DFT results

reaction NiCp(NO)(g) + 2 AlI3(g) + 4 H2(g) → NiAl(s) + AlCp(g) + 1/2 N2(g) + H2O(g) + 6 HI(g); optB88-vdW//rev-vdW-DF2 (remark: this method missed its lab check, putting depositions too far uphill); ΔE_elec of reaction 2.83 eV; reaction free energy ΔG(T = 200 °C, pi = 1 bar for each gas) 1.67 eV; reaction free energy ΔG(T = 300 °C, pi = 1 bar for each gas) 1.43 eV; reaction free energy ΔG(T = 400 °C, pi = 1 bar for each gas) 1.19 eV
Cu2Al3 (P-3m1, no. 164), suspended (0001)-oriented film, 2 nm in thickness,, 20 atomic layers thick, Al surface and Cu subsurface layers on each side, 0.95 Å apart before relaxation; PBEsol on rescaled r²SCAN geometries (remark: run without spin, though it may be magnetic); density of states at the Fermi level 0.310 states/(eV atom)